Simulation summary

* PrInTe2 [R-3m]: HSE06 bulk modulus calculated with the HSE06 hybrid functional 28 GPa, shear modulus (HSE06) 19 GPa, HSE06 Young's modulus 46 GPa
* BaZnF4 [Cmc2_1]: HSE06 bulk modulus calculated with the HSE06 hybrid functional 60.8 GPa, shear modulus (HSE06) 26 GPa, HSE06 Young's modulus 67 GPa
* Cu2ZnSiTe4 [I-4]: HSE06+D3 bulk modulus calculated with the HSE06 hybrid functional 62 GPa, shear modulus (HSE06) 28 GPa, HSE06 Young's modulus 72 GPa, average elastic wave velocity v_m 2.405 km s⁻¹, G_min 17.0 GPa